First-principles data

PET-MAD-S 1.6 (machine-learned potential) gives Pb2GeGa5 [P3m1] (remark: without LO-TO splitting) an ω_max(Γ) of 286 1/cm.

PET-OMat-S+D3(BJ) (machine-learned potential) predicts that In3P2As [P3m1, no. 156] (under biaxial strain of -0.75% in the (0001) plane) (remark: without LO-TO splitting) has an ω_max(Γ) of 324 1/cm.

DFT (PBEsol) predicts that marcasite-type OsP2 [Pnnm] (+2% uniaxial strain along [100]) (remark: without LO-TO splitting) has an ω_max(Γ) of 531 1/cm.

DFT-LDA gives Zn2NCl [P3m1, no. 156] (remark: without LO-TO splitting) an ω_max(Γ) of 626 1/cm.

DFT (PBE) gives CdZnSn2O6 [R3] (remark: without LO-TO splitting) an ω_max(Γ) of 580 1/cm.

DFT (PBEsol) gives GaAlNP [P3m1, no. 156] (remark: without LO-TO splitting) an ω_max(Γ) of 543 1/cm.

DFT (PBEsol) predicts that Li2Pd [P6/mmm, no. 191] (remark: without LO-TO splitting) has an ω_max(Γ) of 482 1/cm.

SevenNet-l3i5 (machine-learned potential) gives TaMo [Pm-3m, no. 221] (under biaxial strain of +1% in the (111) plane) (remark: without LO-TO splitting) an ω_max(Γ) of 163 1/cm.